Within optB88-vdW//rev-vdW-DF2, CH2CHCH adsorbed on Al/Ir-terminated IrAl(110) (remark: the same calculation in rev-vdW-DF2 missed its lab check) is found to have a formation energy referenced to gas-phase CH4 and H2 of 2.85 eV.

Cl adatom on W(110) was studied in optB88-vdW//rev-vdW-DF2 (remark: the same calculation in rev-vdW-DF2 missed its lab check on binding energies), where its harmonic ΔG_ads at 200 °C, 10 Pa equals -3.17 eV, its harmonic ΔG_ads at 300 °C, 10 Pa equals -2.96 eV and its harmonic ΔG_ads at 400 °C, 10 Pa equals -2.75 eV.

BLuNi4 (P6/mmm, No. 191) was studied in PBEsol, where its length of lattice vector a equals 4.8594 Å and its unit-cell parameter c equals 6.8579 Å. Experimentally, BLuNi4 (P6/mmm) has a = 4.934, c = 6.918 Å (298 K).

Within PBEsol on r²SCAN geometries, substitutional Cu on the Zn site at the (11-20) prismatic stacking fault in OZn (P63mc, No. 186) (displacement vector 1/2[1-101], charge state -1) (remark: not checked against measurements; the charge may not stay on the guest) is found to have a segregation energy at the site closest to the fault plane (negative = bound) of -0.252 eV.

Within r²SCAN+rVV10, monoclinic (P21/c) HfO2 with La on 9.38% of the cation sites and P on 9.38% of the cation sites (stress-free, one quasi-random Hf26La3P3O64 cell) is found to have a density of 8.979 g/cc and an effective frequency of the polar phonons of 313 1/cm.

a (111)-cut slab of cubic HfO2 (P-43m) with 5 cationic layers and vacuum on both sides (substitutional NH on O sites, 2 per side per 44 Å² cell) was studied in r²SCAN+rVV10 (remark: not checked against measurements; the film left that phase as it relaxed, and what it became depends on the search; sensitive to the arrangement of H), where its average bond length of 4-fold coordinated O at the surface with the lower vacuum level equals 2.17 Å and its average Bader charge QB of oxygen with 4 neighbouring cations at the face where the vacuum level is lower equals -1.34 e.

Within binary-encounter-Bethe (BEB) theory on Hartree-Fock orbitals with an ωB97M-V threshold, gaseous B(OMe) (name: methoxoboron) (remark: not checked against measurements) is found to have a σ_ion (total, electron impact, 10 eV) of 0.107 Å², a σ_ion (total, electron impact, 12 eV) of 0.467 Å², a σ_ion (total, electron impact, 15 eV) of 0.987 Å², a σ_ion (total, electron impact, 20 eV) of 2.06 Å², a σ_ion (total, electron impact, 30 eV) of 3.90 Å² and a σ_ion (total, electron impact, 50 eV) of 5.50 Å².

Within DD-r²SCAN, Br replacing O in bixbyite In2O3 (lowest formation energy configuration for each q) (remark: not checked against measurements) is found to have a relaxation volume in charge state +1 with the Fermi level at the valence band maximum of 15.9 Å^3, a relaxation volume (charge state +1, electron reservoir at the CBM) of 21.6 Å^3, a minimum dE_f/dε over defect orientations for biaxial tensile strain in the (001) plane, q = +1, EF at the VBM of -215 meV/%, a biaxial strain coefficient of the defect formation energy ((001) plane, tensile positive), highest value over all orientations, charge state +1, Fermi energy at the valence-band edge of -136 meV/%, a strain sensitivity of the defect formation energy under [110] uniaxial tensile stress, signed minimum over orientations (q = +1, Fermi level at VBM) of -139 meV/% and an upper limit over orientations of the formation energy vs. tensile strain slope, uniaxial stress along [110], charge +1, Fermi energy at the valence band edge of 4 meV/%.

Within transition-state theory on r²SCAN-D4//PBE0-D3(BJ), the gas-phase reaction La(iPrCp)3 + HF → La(iPrCp)2F + iPrCpH (remark: not checked against measurements; the saddle lies below the separated products; the reactants first form a complex; the barrier from the reactants' complex may be much higher; at the collision or kT/h limit) is found to have a log10 of the rate per molecule in s⁻¹ at a co-reactant partial pressure of 100 Pa and 200 °C of 6.9.

Within r2SCAN, an In atom (neighbours O at 2.06, 2.16, 2.17, 2.26, 2.32 and 2.55 Å; nearest metal Zn at 3.23 Å; 5.55 Å from the defect) at an O vacancy (charge +1; the missing O was bonded to 1 In, 1 Ga and 1 Zn; nearest metals In at 2.1 Å, Zn at 2.2 Å, Ga at 2.5 Å, Zn at 3.4 Å and Zn at 3.5 Å) in In-Ga-Zn oxide (amorphous, 2:1:2 metal atomic ratio) (remark: not checked against measurements; a learned potential made the glass; it may ionize in a larger cell; this method's Ga and In couplings were 30 to 70% too small in two measured radicals; the isotropic part lacks core polarization; this form is never the stable one in HSE06) is found to have an isotropic part of the ¹¹⁵In hyperfine tensor of 112 MHz, a ¹¹⁵In A-tensor principal value (smallest by absolute value) of 110 MHz, an A_mid(¹¹⁵In) (hyperfine principal value of intermediate magnitude) of 111 MHz and a principal ¹¹⁵In hyperfine coupling constant of greatest magnitude of 116 MHz.

An ordered monolayer of the alkene C10H20 (Si-H* + R-CH=CH2 → Si-CH2CH2R*, R = octyl) on Si(111), with one H on each top Si atom (3.13 molecules per nm², 2 per cell) was studied in optB88-vdW on rev-vdW-DF2 geometries (remark: this kind of calculation missed its lab check; such changes were mostly too negative), where its surface-dipole contribution to the work function change on coating (vacuum-level step, no band bending) equals -0.68 eV.

CHNH(ads) → CH(ads) + NH(ads) on PtSi(011) with Si termination, axes b < a < c was studied in harmonic transition-state theory on RPBE//rev-vdW-DF2 (remark: the surface itself rearranges), where its base-10 logarithm of the per-site reverse rate constant in s⁻¹ at 300 °C and unit coverages equals 1.6.